DFT results

r2SCAN gives LuCoGa4Al in P4/mmm a magnetic moment per atom of 0.0 Bohr magnetons per atom. r2SCAN gives Al2FeNi3 in No. 164 a magnetic moment per atom of 0.0 Bohr magnetons per atom. r²SCAN+rVV10 predicts that Li7Mn2AgBi4 in Cm has a magnetic moment per atom of 0.0 Bohr magnetons per atom. r2SCAN gives AuCs5Sn4 in No. 9 a magnetic moment per atom of 0.0 Bohr magnetons per atom. r²SCAN+rVV10 predicts that ErIrSb in F-43m (remark: 4f moments left out) has a magnetic moment per atom of 0.0 Bohr magnetons per atom. r2SCAN predicts that CoFe3LuY in No. 160 has a magnetic moment per atom of 1.2 Bohr magnetons per atom. r²SCAN+U predicts that Au3Mo4F32 in P-1 (remark: the magnetic order is undecided) has a magnetic moment per atom of 0.0 Bohr magnetons per atom. r2SCAN predicts that CsF4Mo in No. 123 has a magnetic moment per atom of 0.0 Bohr magnetons per atom. r²SCAN+rVV10 gives Ba3PtPo2 in P-3m1 a magnetic moment per atom of 0.0 Bohr magnetons per atom. r²SCAN+rVV10 predicts that As2KTe in No. 11 has a magnetic moment per atom of 0.0 Bohr magnetons per atom. r²SCAN+D4 predicts that Bi3O4I in C2/c has a magnetic moment per atom of 0.0 Bohr magnetons per atom. r²SCAN+U gives Cs2F13Tl2V3 in No. 123 a magnetic moment per atom of 0.0 Bohr magnetons per atom. r2SCAN predicts that Li2SrCa2O4 in R-3m has a magnetic moment per atom of 0.0 Bohr magnetons per atom. r2SCAN predicts that PtRuV in No. 65 has a magnetic moment per atom of 0.1 Bohr magnetons per atom. r²SCAN+rVV10 gives AgZnI3 in Cm a magnetic moment per atom of 0.0 Bohr magnetons per atom. r²SCANh predicts that Cs2F5GeI in No. 3 has a magnetic moment per atom of 0.0 Bohr magnetons per atom.